Compound, Space group, System, Method, Remark, Result
Ir2Pt, P-3m1, -, LDA, -, density of states N(E) averaged over approximately EF ± 0.2 eV 1.146 states/eV per atom; mean magnitude of the group velocity on the Fermi surface 4.850 10⁵ m/s; Voigt–Reuss–Hill shear modulus 174.5 GPa; VRH Young's modulus 452.4 GPa; elastic stiffness constant C11 633.4 GPa; elastic stiffness constant C12 258.3 GPa
Cd2Hg2MgS5, C2/m, -, r2SCAN, -, density of states N(E) averaged over approximately EF ± 0.2 eV 0.135 states/eV per atom
GeMn6Zn, P-6m2, -, PBEsol, -, density of states N(E) averaged over approximately EF ± 0.2 eV 1.411 states/eV per atom; spin polarization around the Fermi energy 53.26 %; maximum site-projected spin moment 1.160 Bohr magnetons
VPd5, Cmmm, -2.4% biaxial strain in the (100) plane, LDA, -, density of states N(E) averaged over approximately EF ± 0.2 eV 0.955 states/eV per atom; spin polarization around the Fermi energy 33.03 %; maximum site-projected spin moment 0.633 Bohr magnetons
AlCu5Zn4, P4/mmm, -, r2SCAN, -, density of states N(E) averaged over approximately EF ± 0.2 eV 0.220 states/eV per atom
NbMoSe4, R3m, at 1.5 GPa, vdW-DF2, -, density of states N(E) averaged over approximately EF ± 0.2 eV 0.505 states/eV per atom
Bi2PbSn2, I4/mmm, -, PBEsol, -, density of states N(E) averaged over approximately EF ± 0.2 eV 0.505 states/eV per atom
La3N3P2Pt2, I4/mmm, -, vdW-DF2, -, density of states N(E) averaged over approximately EF ± 0.2 eV 0.345 states/eV per atom
Ge2HfNi2Si2Zr3, Cm, -, OFR2, -, density of states N(E) averaged over approximately EF ± 0.2 eV 0.573 states/eV per atom
Mg2OSc6, Fm-3m, (110) in-plane biaxial strain of -1.5%, revTPSS, -, density of states N(E) averaged over approximately EF ± 0.2 eV 1.037 states/eV per atom
Zr5Te4, I4/m, -0.8% biaxial strain in the (001) plane, rSCAN, -, density of states N(E) averaged over approximately EF ± 0.2 eV 0.569 states/eV per atom
iron monosilicide, P21/c, uniaxial [100] strain of +0.8%, r2SCAN, -, density of states N(E) averaged over approximately EF ± 0.2 eV 0.507 states/eV per atom; spin polarization around the Fermi energy -81.47 %; maximum site-projected spin moment 1.120 Bohr magnetons; strain-induced change in total energy 0.823 meV atom⁻¹; axial stress under uniaxial loading (tensile positive) 2.993 GPa
CdZn3Se2Te2, R3m, -, mBEEF, -, density of states N(E) averaged over approximately EF ± 0.2 eV 0.280 states/eV per atom
AlLi7, P-1, -, HSE06, -, density of states N(E) averaged over approximately EF ± 0.2 eV 0.291 states/eV per atom
vanadium(IV) oxide, Fm-3m, -, optB86b-vdW, -, density of states N(E) averaged over approximately EF ± 0.2 eV 0.675 states/eV per atom; mean magnitude of the group velocity on the Fermi surface 1.432 10⁵ m/s; spin polarization around the Fermi energy 100 %; maximum site-projected spin moment 1.105 Bohr magnetons
CNTi2, C2/m, uniaxial [100] strain of -1.5%, PBEsol, -, density of states N(E) averaged over approximately EF ± 0.2 eV 0.309 states/eV per atom; strain-induced change in total energy 3.520 meV atom⁻¹; axial stress under uniaxial loading (tensile positive) -7.257 GPa
AsSb2Se4, R-3m, -, r2SCAN+SOC, -, density of states N(E) averaged over approximately EF ± 0.2 eV 0.394 states/eV per atom
niobium(II) sulfide, I41md, -, HSEsol, -, density of states N(E) averaged over approximately EF ± 0.2 eV 0.439 states/eV per atom; mean magnitude of the group velocity on the Fermi surface 5.827 10⁵ m/s
C3Nb2Ta2Ti2, C2/m, "+1.5% [100] uniaxial strain, lateral dimensions fixed", TASK, -, density of states N(E) averaged over approximately EF ± 0.2 eV 0.470 states/eV per atom
CHf4OSi2, P-3m1, -, PBEsol, -, density of states N(E) averaged over approximately EF ± 0.2 eV 0.340 states/eV per atom; Voigt–Reuss–Hill shear modulus 79.10 GPa; VRH Young's modulus 206.1 GPa; elastic stiffness constant C11 246.6 GPa; elastic stiffness constant C12 104.7 GPa; elastic stiffness constant C13 155.2 GPa
AgInGa5, P4/mmm, +2.4% biaxial strain in the (110) plane, r2SCAN, -, density of states N(E) averaged over approximately EF ± 0.2 eV 0.343 states/eV per atom; mean in-plane normal stress in the tension-positive convention 0.484 GPa
Ag3Pd, P63/mmc, -, WC, -, density of states N(E) averaged over approximately EF ± 0.2 eV 0.300 states/eV per atom
trigonal barium silicide, -, (11-20) in-plane biaxial strain of -1.5%, WC, -, density of states N(E) averaged over approximately EF ± 0.2 eV 0.289 states/eV per atom; mean magnitude of the group velocity on the Fermi surface 6.179 10⁵ m/s
CrMoNi2Ti4, P4/mmm, -, OFR2, -, density of states N(E) averaged over approximately EF ± 0.2 eV 0.917 states/eV per atom
Bi2Mn6P, P-62m, ferromagnetic (0001) planes stacked antiferromagnetically, r2SCAN-L, -, density of states N(E) averaged over approximately EF ± 0.2 eV 0.913 states/eV per atom; spin polarization around the Fermi energy -27.25 %; maximum site-projected spin moment 3.497 Bohr magnetons
Sc4Ir3, R-3m, +1% uniaxial strain along [11-20], SCAN+rVV10, -, density of states N(E) averaged over approximately EF ± 0.2 eV 0.597 states/eV per atom
TiS, P63/mmc, -, HSE06, -, density of states N(E) averaged over approximately EF ± 0.2 eV 0.350 states/eV per atom; mean magnitude of the group velocity on the Fermi surface 3.254 10⁵ m/s; Voigt–Reuss–Hill shear modulus 91.38 GPa; VRH Young's modulus 229.6 GPa; elastic stiffness constant C11 210.3 GPa; elastic stiffness constant C12 130.9 GPa
Hf2Se6Ta, R-3, -, vdW-DF, -, density of states N(E) averaged over approximately EF ± 0.2 eV 0.435 states/eV per atom
VMnIrRh, Pmmm, -, optB88-vdW, doubtful, density of states N(E) averaged over approximately EF ± 0.2 eV 0.838 states/eV per atom; mean magnitude of the group velocity on the Fermi surface 4.243 10⁵ m/s; spin polarization around the Fermi energy -31.51 %; maximum site-projected spin moment 2.224 Bohr magnetons
gallium monosulfide, P63/mmc, B4-type starting model, r2SCAN, doubtful, density of states N(E) averaged over approximately EF ± 0.2 eV 0.361 states/eV per atom
Mo6W, C2/m, "ε_biax = +1.6% in the (001) plane, all other strains zero", PBEsol, -, density of states N(E) averaged over approximately EF ± 0.2 eV 0.636 states/eV per atom; strain-induced change in total energy 14.73 meV atom⁻¹; mean in-plane normal stress in the tension-positive convention 9.627 GPa
InRhU, P-62m, -, LDA, -, density of states N(E) averaged over approximately EF ± 0.2 eV 2.211 states/eV per atom; spin polarization around the Fermi energy 60.33 %; maximum site-projected spin moment 1.598 Bohr magnetons